Computed values

Al-doped HfO₂/SiO₂ dielectric stack on the (001) surface of silicon, model's 2 Si atoms bonded to two Si, one H and one O in the Si in a stack / PBEsol on HSE06 geometries (remark: atoms' shifts narrowly missed their lab check; one small model of the interface; the frozen core made Si's shifts 12% too large in test molecules) / average Si 2p binding-energy shift in the initial-state approximation, referenced to the mean of the interior Si atoms: 0.30 eV / lowest initial-state Si 2p BE shift with respect to the average line position in the Si interior: 0.17 eV / highest initial-state Si 2p XPS chemical shift from the mean peak position inside the silicon: 0.44 eV